Calculated properties

When Pt5InGe [P4/mmm, no. 123] (-0.75% biaxial strain parallel to (001)) is calculated with hybrid DFT (HSE06), the atomic volume is 16.1 A^3/atom. When CaRhAs [P2_13, no. 198] (P = 2 GPa) is calculated with DFT-PBEsol, the atomic volume is 20.7 A^3/atom. When In3Al2As2Sb3 [R3m, no. 160] (-3% biaxial strain parallel to (0001)) is calculated with PET-OMAD-S (machine-learned potential), the atomic volume is 28.5 A^3/atom. We ran vdW-DF3-opt2 on Zr2CoGe [P2_1/m, no. 11] and found that its atomic volume is 17.5 A^3/atom. We ran DFT (r2SCAN) on MnRu3 [Pmmn, no. 59] (-2.4% biaxial strain parallel to (001)) and found that its atomic volume is 12.4 A^3/atom. When Ba2AsVN4 [P4mm, no. 99] is calculated with SevenNet-l3i5 (machine-learned potential), the atomic volume is 16.2 A^3/atom. When K2LiGaF6 [Fm-3m, no. 225] (P = 10 GPa) is calculated with vdW-DF3-opt2, the atomic volume is 11.1 A^3/atom. When W2NbS5Te [P3m1, no. 156] is calculated with HSE06+D3(BJ), the atomic volume is 18.0 A^3/atom.